compound; symmetry; functional; result
ordered Cs0.5Na0.5Sr3Nb8O16; Pm, no. 6; DFT-r2SCAN; "crystal density 5.73 g/cm3; cohesion energy 6.49 eV atom⁻¹"
Ta2WN5; C2/m; DFT-r2SCAN; "crystal density 10.20 g/cm3; E_hull (compound itself excluded from the hull) 73 meV atom⁻¹; cohesion energy 6.93 eV atom⁻¹; Fermi-level density of states 0.17 per eV per atom"
MoAs2S; P-1, no. 2; DFT-r2SCAN; "crystal density 5.60 g/cm3; cohesion energy 4.02 eV atom⁻¹; Fermi-level density of states 0.148 per eV per atom"
TaNb2Au; P4/nmm, no. 129; DFT-PBEsol; "crystal density 13.47 g/cm3; E_hull (compound itself excluded from the hull) 24 meV atom⁻¹; Fermi-level density of states 0.78 per eV per atom"